Cu2In3 (space group P-3m1) by r2SCAN+SOC => energy of formation 0.0 eV per atom
monoclinic ordered Ba₀.₂₅Sr₀.₅Ca₀.₂₅Se₀.₇₅S₀.₂₅ (space group Pm) by SG4 (remark: doubtful: it includes the strain energy of another functional's geometry) => energy of formation -2.0 eV per atom
triclinic Ca₃Sn₂GeTe₆ (space group P1) by AM05 (remark: doubtful: it includes the strain energy of another functional's geometry) => energy of formation -0.9 eV per atom
W2RuNi (space group Pmm2) by DFT (r2SCAN) => energy of formation 0.1 eV per atom
monoclinic Cu₂SbNS₈ (space group C2) by rVV10 => energy of formation 0.2 eV per atom
InRuAs (space group P-62m) by MACE-MPA-0 (machine-learned potential) => energy of formation 0.1 eV per atom
orthorhombic BeHg₂Cd₂S₅ (space group Imm2) by r2SCAN-L => energy of formation -0.5 eV per atom
orthorhombic ordered Mg₀.₂₅Cd₀.₂₅Zn₀.₅Te (space group Amm2) by MACE-MPA-0 (machine-learned potential) => energy of formation -0.6 eV per atom
trigonal Pb₃Sn₃S₄Se₂ (space group P3m1) by PET-OMat-S (machine-learned potential) => energy of formation -0.5 eV per atom
In2GaP2Bi (space group Cm) by WC (remark: doubtful: it includes the strain energy of another functional's geometry) => energy of formation -0.1 eV per atom
Hg4SSe2Te (space group R3m) by r2SCAN+SOC => energy of formation -0.2 eV per atom
rhombohedral ordered Mg₀.₇₅Zn₀.₂₅Se (space group R3̄m) by r2SCAN+D3(BJ) => energy of formation -1.2 eV per atom
rhombohedral ordered Ge₀.₇₅Si₀.₂₅ (space group R3m) by DFT-LDA => energy of formation 0.0 eV per atom
Ta2V2Si4Sb3P (space group I4mm) by LAK (remark: doubtful: it includes the strain energy of another functional's geometry) => energy of formation -0.2 eV per atom
tetragonal SrPt₂ZnAl (space group I4̄m2) by LAK => energy of formation -0.9 eV per atom
monoclinic ordered InSb₀.₆As₀.₄ (space group C2) by hybrid DFT (HSE06) => energy of formation -0.3 eV per atom